Computed values

At the r2SCAN+rVV10 level, C24H12I4N2 (P-1) shows a C–H nearest-neighbor distance of 1.08 Å, a minimum C–C interatomic distance of 1.22 Å, a C–N nearest-neighbor distance of 1.31 Å and a C–I nearest-neighbor distance of 2.11 Å.

According to r2SCAN+rVV10, Rb3ZnBr6 (Cmc21) has a Zn–Br nearest-neighbor distance of 2.39 Å, a minimum Br–Br interatomic distance of 3.03 Å and a Rb–Br nearest-neighbor distance of 3.26 Å.

At the r2SCAN level, Y$_{2}$FeGa$_{3}$ (P6$_{3}$/mmc) shows a Fe–Ga nearest-neighbor distance of 2.65 Å and an Y–Ga nearest-neighbor distance of 3.08 Å.

According to r2SCAN+rVV10, AlThI (P-3m1) has a minimum Al–Al interatomic distance of 2.48 Å, an Al–Th nearest-neighbor distance of 3.18 Å and a Th–I nearest-neighbor distance of 3.29 Å.

According to r2SCAN+U, Na$_{2}$TlNpBr$_{6}$ (R3) has a Np–Br nearest-neighbor distance of 2.92 Å, a Na–Br nearest-neighbor distance of 2.93 Å and a Tl–Br nearest-neighbor distance of 3.24 Å.

At the r2SCAN level, ZrCrGe (Pnma) shows a Cr–Ge nearest-neighbor distance of 2.57 Å and a Zr–Ge nearest-neighbor distance of 2.76 Å.

According to r2SCAN, Ni$_{4}$Rh (I4/m) has a minimum Ni–Ni interatomic distance of 2.47 Å and a Ni–Rh nearest-neighbor distance of 2.52 Å.

According to r2SCAN, MoSi (P4/nmm) has a Mo–Si nearest-neighbor distance of 2.57 Å.

At the r2SCAN+rVV10 level, Na$_{2}$InPaTe$_{4}$ (P2/m) shows a Pa–Te nearest-neighbor distance of 3.04 Å, an In–Te nearest-neighbor distance of 3.11 Å and a Na–Te nearest-neighbor distance of 3.20 Å.

According to r2SCAN, CsAsTeO$_{6}$ (P312) has an As–O nearest-neighbor distance of 1.85 Å, a Te–O nearest-neighbor distance of 1.94 Å and a Cs–O nearest-neighbor distance of 3.06 Å.

At the r2SCAN level, ScRh$_{2}$Al (Fm-3m) shows a Rh–Al nearest-neighbor distance of 2.68 Å and a Sc–Rh nearest-neighbor distance of 2.68 Å.

According to r2SCAN, Y$_{2}$MgSi$_{2}$ (P4/mbm) has a minimum Si–Si interatomic distance of 2.39 Å, a Mg–Si nearest-neighbor distance of 2.87 Å and an Y–Si nearest-neighbor distance of 2.96 Å.